Relaxed structures from a DFT study of interstitial O near the interface of amorphous HfO2 on amorphous Al2O3

They can include metastable forms and reference structures, such as a clean host or a free molecule. Learned potentials proposed many of the starting structures, and made any amorphous part.

A periodic cell (Al52Hf40O159, charge +1, net moment 1 μB), relaxed in r2SCAN:
251
Lattice="11 0 0 0 11 0 0 0 23.3476" pbc="T T T"
O 0.769 4.484 0.139
Hf 0.084 6.529 0.221
Hf 1.206 9.452 0.3
O 2.417 0.129 0.502
Hf 4.66 2.4 0.493
O 9.684 3.071 0.503
O 3.776 5.376 0.471
O 7.19 7.259 0.643
Hf 8.166 1.853 0.795
Hf 4.605 9.858 0.784
O 1.802 7.551 1.135
Hf 8.141 8.941 1.074
O 4.477 7.747 1.222
O 10.158 8.261 1.151
O 8.641 0.001 1.494
O 7.554 4.962 1.551
O 1 1.886 1.659
O 6.37 9.814 1.712
Hf 5.416 5.842 1.814
O 5.156 3.833 1.996
O 10.263 5.654 2.026
O 4.21 1.455 2.143
Hf 0.113 3.73 2.132
O 1.042 9.764 2.384
O 3.603 9.929 2.487
O 7.009 1.723 2.596
Hf 2.33 0.612 2.709
Hf 2.953 8.017 2.983
O 1.686 4.315 3.071
Hf 10.741 8.238 3.156
O 8.489 9.003 3.154
Hf 8.468 5.243 3.289
O 3.947 6.298 3.304
Hf 7.446 10.874 3.334
O 9.571 3.462 3.511
O 6.648 6.449 3.462
Hf 5.335 2.654 3.677
O 1.288 7.104 3.687
O 9.45 6.932 4.203
O 7.121 3.965 4.329
O 1.224 0.872 4.362
O 3.617 1.637 4.416
O 8.974 0.568 4.506
O 4.484 4.212 4.619
Hf 2.585 5.205 4.588
Hf 7.476 7.921 4.71
O 6.368 9.739 4.656
O 3.214 8.675 4.839
O 10.813 9.135 4.952
Hf 8.438 2.522 5.077
O 6.494 1.605 5.193
Hf 10.814 0.107 5.461
O 1.954 3.52 5.637
Hf 5.688 5.548 5.653
O 7.71 6.079 5.804
O 5.736 7.589 5.802
O 4.222 0.315 5.962
Hf 4.658 9.268 5.958
O 10.006 5.078 6.145
O 1.272 6.063 6.052
Hf 10.481 7.193 6.116
O 10.301 2.094 6.206
O 8.585 8.629 6.207
Hf 2.677 1.681 6.339
O 3.775 5.965 6.396
O 1.413 0.042 6.844
O 8.093 3.171 6.941
Hf 0.608 4.15 7.007
O 4.367 2.852 7.062
Hf 5.735 1.278 7.158
O 0.895 8.227 7.335
O 9.919 10.627 7.437
O 7.77 0.824 7.536
O 6.229 5.001 7.536
Hf 8.384 5.108 7.51
Hf 7.94 9.838 7.594
O 5.88 10.159 7.578
Hf 2.523 6.975 7.653
O 3.701 8.72 7.796
O 1.524 2.471 7.924
O 9.56 6.929 7.878
Hf 9.46 1.806 8.12
O 3.733 0.772 8.424
O 1.505 5.336 8.399
Hf 0.635 9.952 8.394
O 10.063 3.814 8.455
Hf 4.919 4.004 8.732
O 6.04 2.311 8.929
O 4.143 5.877 9.33
O 8.4 9.229 9.385
Hf 4.261 9.97 9.364
O 10.984 0.834 9.461
O 8.36 5.472 9.566
Hf 2.2 1.677 9.652
O 3.184 3.502 9.736
O 2.122 10.378 9.76
O 2.249 7.321 9.909
Hf 9.43 7.322 9.879
O 10.993 8.682 9.943
O 8.81 2.189 10.027
O 5.784 8.436 9.986
O 5.95 10.905 10.201
Hf 2.182 5.232 10.287
O 0.793 3.787 10.599
Hf 9.573 4.056 10.552
O 5.656 3.888 10.812
Hf 5.829 1.79 10.883
Hf 4.527 7.147 10.868
O 3.894 1.295 11.041
O 10.523 6.035 11.019
Hf 7.216 9.55 11.057
O 3.641 8.992 11.191
Hf 10.107 0.838 11.363
Hf 1.528 8.874 11.365
O 8.358 7.838 11.494
O 1.475 1.507 11.698
O 8.14 0.309 11.776
O 3.194 5.939 11.992
O 6.119 6.446 12.03
O 10.208 2.673 12.139
O 8.236 4.402 12.084
Al 6.491 4.695 12.108
O 0.015 10.168 12.106
Al 0.903 3.166 12.265
Al 2.989 0.835 12.525
O 6.45 2.089 12.789
Al 10.721 6.279 12.78
O 1.106 7.441 12.805
Al 7.469 7.287 12.98
O 6.829 9.053 13
O 0.597 4.775 13.146
O 2.174 10.319 13.213
O 4.541 0.202 13.341
Al 8.066 1.312 13.432
O 2.322 3.315 13.44
O 9.051 6.321 13.573
Al 2.746 6.569 13.616
O 9.777 0.7 13.691
O 3.134 2.152 13.79
O 6.557 4.54 13.903
O 3.625 8.103 13.94
Al 0.363 10.698 13.884
Al 8.352 4.529 14.025
Al 5.52 1.424 14.173
Al 3.682 9.887 14.232
O 8.631 2.796 14.331
O 4.324 5.747 14.499
O 6.979 0.433 14.598
O 6.74 7.248 14.736
Al 6.812 9.66 14.674
O 0.872 1.289 14.8
Al 1.403 4.288 14.803
Al 10.22 2.121 14.933
Al 4.904 7.403 15.026
O 1.89 5.993 15.094
Al 5.328 4.479 15.153
O 10.856 9.648 15.208
O 10.762 3.851 15.394
O 5.186 9.386 15.36
O 5.209 2.648 15.468
O 8.223 9.151 15.612
O 3.291 10.975 15.626
Al 2.369 1.532 15.769
O 8.399 5.209 15.831
Al 8.187 7.285 15.9
O 2.385 3.385 15.983
O 9.963 7.08 16.217
O 9.665 1.196 16.335
Al 9.291 10.402 16.371
Al 10.217 5.229 16.487
Al 0.052 8.451 16.493
O 4.236 7.245 16.677
Al 2.339 6.306 16.846
O 5.82 4.853 16.876
Al 4.351 10.318 16.974
Al 5.542 2.33 17.237
O 1.611 7.94 17.162
O 0.755 5.507 17.34
O 7.267 2.849 17.391
Al 7.596 4.675 17.352
O 7.309 7.177 17.475
O 5.402 0.644 17.564
O 2.591 1.589 17.567
Al 8.543 1.655 17.584
O 10.321 9.664 17.629
O 8.008 10.985 17.63
Al 2.542 3.407 17.765
Al 5.559 7.604 17.8
O 9.608 4.429 17.989
O 3.186 5.181 17.984
O 5.429 9.296 18.018
O 2.917 10.099 18.088
O 4.439 3.157 18.431
Al 4.912 4.968 18.474
Al 6.703 10.372 18.642
Al 2.101 8.701 18.672
O 1.166 3.502 18.918
Al 0.196 5.001 19.007
Al 2.698 0.552 19.102
O 7.604 5.16 19.084
O 9.138 2.083 19.155
O 5.327 6.577 19.176
Al 10.685 10.386 19.206
Al 7.937 7.063 19.278
O 0.868 0.653 19.421
O 9.641 7.053 19.541
O 7.473 8.944 19.507
Al 8.819 3.881 19.609
O 0.697 9.033 19.696
O 1.073 6.279 19.928
O 3.066 7.924 19.889
O 6.68 0.457 20.156
O 2.765 1.973 20.211
Al 1.003 2.273 20.168
O 5.359 4.446 20.29
Al 3.98 3.208 20.36
Al 10.984 7.596 20.445
O 9.467 10.809 20.383
Al 8.259 1.297 20.539
O 10.287 4.255 20.547
O 3.826 10.638 20.464
Al 2.672 6.301 20.707
O 7.851 3.073 20.891
Al 5.729 6.104 20.98
O 7.232 7.046 21.03
O 2.951 4.517 21.055
Al 3.972 8.897 21.099
Al 7.194 8.794 21.229
Al 5.24 0.391 21.295
O 5.054 2.275 21.424
Al 6.38 3.511 21.655
O 4.305 6.956 21.671
O 5.608 9.405 21.75
O 0.478 2.382 21.876
Al 9.558 10.645 22.122
O 0.108 8.094 22.17
O 8.483 1.021 22.318
Al 10.39 3.855 22.335
O 6.401 5.128 22.423
O 1.933 6.311 22.376
O 8.405 9.327 22.425
O 9.475 5.546 22.712
O 3.084 8.923 22.718
Al 2.5 4.537 22.835
O 0.088 10.941 22.894
O 5.113 0.497 23.102
O 2.806 2.78 23.175
Al 1.348 1.514 23.256
O 6.613 2.747 23.308
Al 7.813 5.746 23.298
Al 3.316 7.087 23.304

A periodic cell (Al52Hf40O159), relaxed in r2SCAN:
251
Lattice="11 0 0 0 11 0 0 0 23.3476" pbc="T T T"
Al 3.311 7.169 0.029
O 0.766 4.522 0.157
Hf 0.053 6.557 0.256
Hf 1.2 9.506 0.339
Hf 4.705 2.299 0.445
O 2.431 0.17 0.537
O 9.681 3.084 0.515
O 3.757 5.46 0.534
O 7.108 7.268 0.632
Hf 8.176 1.849 0.824
Hf 4.503 9.997 0.989
Hf 8.057 8.953 1.098
O 1.745 7.613 1.172
O 10.028 8.213 1.154
O 4.42 7.83 1.342
O 8.589 10.982 1.475
O 7.479 4.976 1.579
O 0.996 1.943 1.675
Hf 5.354 5.826 1.85
O 6.299 9.829 1.824
O 4.4 1.152 2.017
O 5.058 3.762 1.955
O 10.19 5.634 2.013
Hf 0.075 3.768 2.155
O 0.856 9.868 2.341
O 7.044 1.763 2.609
O 3.419 9.928 2.672
Hf 2.338 0.726 2.76
O 1.639 4.395 3.069
Hf 2.882 7.982 3.088
Hf 10.648 8.34 3.14
O 8.425 9.034 3.176
Hf 8.422 5.252 3.319
O 3.891 6.263 3.328
Hf 7.347 10.892 3.386
O 9.534 3.469 3.523
O 6.588 6.451 3.488
Hf 5.263 2.624 3.65
O 1.152 7.181 3.687
O 3.453 1.832 4.135
O 9.401 6.941 4.168
O 7.067 3.958 4.321
O 1.229 0.873 4.429
O 8.945 0.573 4.46
O 4.492 4.209 4.621
Hf 2.595 5.133 4.631
Hf 7.442 7.918 4.726
O 6.371 9.742 4.776
Hf 8.364 2.513 5.03
O 3.164 8.47 4.991
O 10.735 9.152 4.963
O 6.429 1.532 5.11
Hf 10.73 0.096 5.446
O 1.881 3.478 5.601
Hf 5.69 5.538 5.641
O 7.731 6.021 5.754
O 5.737 7.563 5.847
O 4.135 0.207 6.003
O 1.281 6.034 6.026
Hf 2.598 1.588 6.103
O 10.032 5.026 6.141
Hf 10.479 7.135 6.065
Hf 4.589 9.228 6.069
O 10.243 2.073 6.212
O 8.57 8.534 6.231
O 3.784 5.869 6.452
O 1.355 10.995 6.796
O 8.057 3.169 6.886
O 4.284 2.78 6.981
Hf 0.612 4.062 7.035
Hf 5.601 1.191 7.11
O 0.848 8.2 7.287
O 9.823 10.613 7.319
O 7.669 0.798 7.475
O 6.242 5.01 7.524
Hf 8.388 5.085 7.483
Hf 7.879 9.801 7.538
Hf 2.481 6.96 7.617
O 5.846 10.068 7.664
O 1.576 2.333 7.906
O 9.591 6.863 7.855
O 3.681 8.655 7.883
Hf 9.344 1.778 8.062
O 1.583 5.234 8.342
Hf 0.546 9.927 8.314
O 3.878 0.711 8.539
O 10.057 3.741 8.46
Hf 4.888 3.994 8.638
O 5.98 2.333 8.781
O 8.338 9.184 9.324
O 10.64 0.715 9.401
O 4.169 5.908 9.361
O 8.341 5.476 9.539
Hf 4.314 9.949 9.488
Hf 2.454 1.641 9.607
O 3.194 3.545 9.69
O 2.007 10.25 9.651
O 1.995 7.232 9.806
Hf 9.371 7.313 9.846
O 8.433 2.398 9.896
O 10.88 8.699 9.902
O 5.818 8.502 10.109
O 6.046 0.025 10.256
Hf 2.194 5.249 10.272
Hf 9.6 4.096 10.524
O 0.761 3.896 10.598
Hf 6.588 1.931 10.655
O 5.829 3.916 10.714
Hf 4.655 7.058 10.908
O 10.45 6.067 11.037
O 3.665 0.32 11.135
O 4.111 1.733 11.147
O 3.562 8.773 11.138
Hf 7.273 9.606 11.062
Hf 1.491 8.75 11.208
Hf 10.326 0.669 11.365
O 1.403 1.468 11.478
O 8.387 7.892 11.513
O 8.261 0.393 11.693
O 10.165 2.59 11.958
O 3.233 5.971 11.99
O 8.319 4.428 12.1
Al 6.573 4.672 12.099
O 6.222 6.434 12.051
Al 0.872 3.143 12.197
O 0.079 10.031 12.194
Al 2.867 1.156 12.65
O 6.64 2.186 12.713
Al 10.751 6.247 12.787
O 1.143 7.391 12.803
Al 7.526 7.333 13.001
O 6.866 9.119 13.007
O 0.568 4.704 13.141
O 2.237 2.858 13.339
O 2.172 10.557 13.349
Al 8.243 1.392 13.358
O 4.359 0.665 13.62
O 9.09 6.359 13.597
Al 2.771 6.643 13.621
O 9.919 0.726 13.687
O 6.629 4.582 13.899
Al 8.421 4.564 14.017
O 3.587 8.23 13.99
Al 0.439 10.666 13.974
Al 5.716 1.606 14.126
O 8.77 2.842 14.316
Al 3.65 10.07 14.285
O 7.1 0.513 14.51
O 4.409 5.877 14.465
Al 1.554 4.078 14.674
O 6.783 7.295 14.744
Al 6.874 9.755 14.67
O 0.887 1.202 15.014
Al 10.3 2.119 15.004
Al 4.931 7.547 15.015
Al 5.404 4.614 15.147
O 1.98 5.844 15.056
O 5.232 9.513 15.312
O 10.855 9.624 15.264
O 5.278 2.788 15.402
O 10.911 3.796 15.44
O 8.252 9.182 15.622
O 8.469 5.196 15.819
O 3.186 10.882 15.804
Al 8.235 7.306 15.895
O 2.495 3.228 15.981
Al 2.274 1.384 16.057
O 10.004 7.075 16.236
O 9.648 1.195 16.35
Al 9.341 10.4 16.393
Al 10.295 5.191 16.468
Al 0.079 8.442 16.549
O 4.318 7.336 16.671
Al 2.335 6.278 16.804
O 5.879 4.906 16.887
Al 4.384 10.33 17.042
Al 5.547 2.388 17.178
O 1.663 7.935 17.164
Al 7.66 4.676 17.343
O 7.284 2.863 17.373
O 0.781 5.529 17.367
O 5.388 0.713 17.454
O 7.377 7.177 17.485
Al 8.527 1.647 17.594
O 8.033 10.969 17.634
O 10.357 9.676 17.675
O 2.546 1.584 17.766
Al 2.582 3.42 17.784
Al 5.628 7.617 17.809
O 3.236 5.192 17.912
O 9.639 4.409 17.974
O 5.52 9.324 18.045
O 2.972 10.097 18.207
O 4.452 3.176 18.422
Al 4.944 4.984 18.471
Al 2.145 8.676 18.7
Al 6.839 10.296 18.7
O 1.211 3.557 18.954
Al 0.203 5.052 19.036
O 7.642 5.144 19.08
O 9.154 2.069 19.155
O 5.351 6.593 19.184
Al 2.709 0.53 19.263
Al 8.017 7.008 19.28
Al 10.716 10.388 19.262
O 0.875 0.658 19.545
O 9.733 6.942 19.53
O 7.632 8.892 19.51
Al 8.85 3.865 19.605
O 0.721 9.013 19.707
O 3.095 7.929 19.945
O 1.133 6.279 19.97
O 6.723 0.453 20.12
Al 1.021 2.324 20.207
O 2.772 2.005 20.312
O 5.379 4.451 20.284
Al 4 3.224 20.401
O 9.473 10.796 20.415
Al 0.025 7.582 20.475
O 3.803 10.66 20.547
Al 8.288 1.298 20.553
O 10.305 4.248 20.557
Al 2.709 6.326 20.785
O 7.872 3.071 20.887
Al 5.741 6.111 20.997
O 7.282 7.003 21.018
O 3.002 4.548 21.125
Al 7.261 8.745 21.22
Al 4 8.904 21.153
Al 5.302 0.327 21.277
O 5.091 2.26 21.434
O 5.677 9.394 21.566
Al 6.407 3.508 21.66
O 4.339 6.982 21.73
O 0.494 2.425 21.916
O 0.088 8.115 22.188
Al 9.55 10.643 22.162
O 8.485 1.027 22.327
Al 10.388 3.881 22.361
O 6.398 5.118 22.424
O 1.948 6.362 22.428
O 8.398 9.322 22.45
O 9.45 5.554 22.724
O 3.127 8.977 22.785
Al 2.515 4.576 22.901
O 0.091 10.975 22.901
O 5.18 0.406 23.055
O 2.839 2.812 23.233
Al 1.359 1.56 23.285
O 6.635 2.742 23.312
Al 7.783 5.753 23.332

A periodic cell (Al52Hf40O159, charge -1, net moment 1 μB), relaxed in r2SCAN:
251
Lattice="11 0 0 0 11 0 0 0 23.3476" pbc="T T T"
Al 3.32 7.18 0.012
O 0.768 4.535 0.149
Hf 0.053 6.575 0.258
Hf 1.2 9.521 0.328
Hf 4.703 2.307 0.439
O 2.425 0.185 0.519
O 9.683 3.092 0.506
O 3.772 5.467 0.516
O 7.122 7.276 0.636
Hf 8.175 1.861 0.807
Hf 4.513 10.005 0.978
Hf 8.059 8.972 1.08
O 1.748 7.628 1.166
O 10.027 8.227 1.158
O 4.428 7.835 1.329
O 8.602 -0.001 1.459
O 7.472 4.98 1.583
O 1.006 1.958 1.678
O 6.309 9.848 1.817
Hf 5.348 5.831 1.866
O 4.404 1.145 2.001
O 5.059 3.764 1.961
O 10.182 5.635 2.005
Hf 0.084 3.784 2.154
O 0.844 9.905 2.325
O 7.039 1.767 2.592
O 3.404 9.927 2.643
Hf 2.35 0.735 2.759
O 1.637 4.44 3.069
Hf 2.872 7.989 3.087
Hf 10.631 8.418 3.158
O 8.432 9.058 3.173
Hf 8.439 5.268 3.315
O 3.882 6.268 3.317
Hf 7.369 10.91 3.402
O 9.548 3.475 3.514
O 6.6 6.46 3.507
Hf 5.288 2.618 3.66
O 1.123 7.244 3.707
O 3.474 1.844 4.124
O 9.401 6.969 4.166
O 1.269 0.84 4.447
O 7.113 3.98 4.352
O 8.974 0.592 4.471
O 4.538 4.226 4.607
Hf 2.634 5.108 4.645
Hf 7.462 7.941 4.75
O 6.394 9.752 4.775
O 3.194 8.498 4.97
O 10.725 9.195 4.994
O 6.477 1.552 5.119
Hf 8.403 2.53 5.061
Hf 10.763 0.137 5.492
O 1.926 3.455 5.568
Hf 5.729 5.548 5.653
O 7.749 6.064 5.797
O 4.227 0.219 5.936
O 5.752 7.578 5.861
Hf 2.666 1.561 6.14
O 10.036 5.031 6.09
O 1.306 6 6.051
Hf 10.498 7.121 6.057
Hf 4.594 9.235 6.094
O 10.3 2.107 6.202
O 8.582 8.578 6.26
O 3.822 5.856 6.455
O 1.389 10.978 6.821
O 4.339 2.802 6.942
O 8.099 3.152 6.936
Hf 0.634 4.06 6.992
Hf 5.624 1.195 7.176
O 0.889 8.161 7.276
O 9.863 10.664 7.431
O 7.689 0.826 7.508
O 6.27 4.954 7.525
Hf 8.423 5.087 7.497
Hf 7.888 9.835 7.582
Hf 2.516 6.918 7.667
O 5.85 10.1 7.695
O 1.605 2.388 7.827
O 9.623 6.854 7.858
O 3.685 8.638 7.89
Hf 9.387 1.8 8.11
O 1.752 5.092 8.335
Hf 0.584 9.864 8.32
O 3.723 0.695 8.361
O 10.082 3.814 8.437
Hf 4.843 3.982 8.578
O 5.869 2.3 8.941
O 4.154 5.856 9.33
O 0.037 0.823 9.409
O 8.335 9.215 9.355
Hf 2.17 1.499 9.548
O 8.326 5.453 9.541
Hf 4.297 10.018 9.514
O 2.042 10.219 9.667
O 1.99 7.148 9.806
O 3.302 3.263 9.883
Hf 9.336 7.306 9.866
O 10.889 8.672 9.889
O 8.87 2.18 10
O 5.789 8.518 10.06
O 5.996 0.058 10.343
Hf 2.277 5.154 10.291
O 0.761 3.903 10.624
Hf 9.583 4.051 10.552
O 5.681 4.02 10.747
O 3.701 0.683 10.841
Hf 4.664 7.082 10.863
Hf 5.365 1.969 10.95
O 10.403 6.087 11.051
O 3.55 8.795 11.133
Hf 7.25 9.669 11.099
Hf 1.472 8.725 11.24
Hf 10.241 0.804 11.329
O 8.339 7.893 11.505
O 1.504 1.553 11.708
O 8.376 0.202 11.805
O 3.226 6.025 11.95
O 10.213 2.646 12.087
O 8.296 4.452 12.103
Al 6.551 4.679 12.083
O 6.181 6.443 12.058
O 0.116 10.124 12.096
Al 0.892 3.199 12.256
Al 3.062 0.828 12.498
O 6.62 2.04 12.546
O 4.092 2.306 12.816
Al 10.65 6.313 12.792
O 1.1 7.389 12.806
Al 7.47 7.352 12.999
O 6.811 9.086 13.025
O 0.31 4.74 13.245
O 4.632 0.046 13.323
Al 8.149 1.339 13.35
O 2.271 3.7 13.271
O 2.211 10.418 13.32
O 9.005 6.415 13.623
Al 2.77 6.569 13.614
O 9.882 0.721 13.719
Al 5.459 1.547 13.904
O 6.572 4.486 13.877
Al 0.441 10.701 13.87
Al 8.374 4.543 14.011
O 3.606 8.122 14.003
O 8.711 2.821 14.299
Al 3.689 9.906 14.276
O 6.987 0.55 14.512
O 4.339 5.77 14.474
O 6.728 7.223 14.743
Al 6.785 9.803 14.652
O 0.98 1.342 14.782
Al 1.436 4.256 14.803
Al 10.276 2.133 14.933
Al 4.92 7.417 15.033
Al 5.305 4.455 15.089
O 1.906 5.97 15.098
O 10.897 9.672 15.221
O 5.19 2.641 15.39
O 5.209 9.406 15.425
O 10.846 3.797 15.521
O 8.216 9.197 15.555
O 3.314 0.023 15.676
O 8.445 5.192 15.818
Al 8.198 7.316 15.845
Al 2.304 1.468 15.95
O 2.464 3.313 15.963
O 9.969 7.102 16.225
O 9.735 1.202 16.339
Al 9.328 10.414 16.325
Al 10.25 5.23 16.501
Al 0.07 8.463 16.502
O 4.244 7.251 16.684
O 5.817 4.839 16.829
Al 2.36 6.327 16.836
Al 4.387 10.331 16.999
Al 5.556 2.33 17.149
O 1.636 7.966 17.164
O 7.288 2.849 17.332
Al 7.585 4.67 17.298
O 0.775 5.557 17.366
O 7.322 7.189 17.442
Al 8.568 1.665 17.548
O 8.026 -0.001 17.573
O 5.428 0.659 17.56
O 10.332 9.685 17.627
O 2.528 1.598 17.682
Al 2.565 3.428 17.773
Al 5.574 7.615 17.794
O 9.652 4.442 18.008
O 3.203 5.183 17.956
O 5.442 9.303 18.074
O 2.928 10.123 18.114
O 4.452 3.15 18.397
Al 4.928 4.96 18.443
Al 6.756 10.375 18.616
Al 2.116 8.716 18.684
O 1.193 3.549 18.943
Al 0.2 5.045 19.026
O 7.605 5.155 19.028
O 9.149 2.086 19.13
Al 2.695 0.549 19.191
O 5.32 6.574 19.155
Al 7.982 7.057 19.227
Al 10.684 10.4 19.214
O 7.596 8.955 19.443
O 0.861 0.665 19.492
O 9.688 6.997 19.527
Al 8.831 3.89 19.582
O 0.693 9.036 19.691
O 3.066 7.948 19.92
O 1.098 6.287 19.977
O 6.709 0.474 20.108
Al 1.004 2.316 20.19
O 2.761 2.007 20.26
O 5.361 4.45 20.272
Al 3.985 3.229 20.382
O 9.466 10.816 20.393
Al 8.273 1.313 20.523
Al 10.995 7.602 20.463
O 3.784 10.665 20.491
O 10.284 4.257 20.558
Al 2.691 6.334 20.764
O 7.845 3.082 20.851
Al 5.736 6.124 20.961
O 7.249 7.053 20.956
O 2.982 4.552 21.11
Al 3.988 8.915 21.124
Al 5.279 0.338 21.249
Al 7.247 8.798 21.154
O 5.066 2.272 21.429
O 5.657 9.416 21.544
Al 6.392 3.521 21.64
O 4.327 6.991 21.697
O 0.498 2.432 21.904
Al 9.542 10.661 22.14
O 0.084 8.126 22.183
O 8.485 1.052 22.305
Al 10.389 3.895 22.354
O 6.422 5.141 22.386
O 1.951 6.374 22.422
O 8.378 9.344 22.423
O 9.449 5.571 22.726
O 3.128 8.988 22.768
Al 2.516 4.59 22.889
O 0.083 10.982 22.888
O 5.166 0.416 23.032
O 2.837 2.826 23.228
Al 1.359 1.575 23.283
O 6.628 2.76 23.295
Al 7.784 5.757 23.339
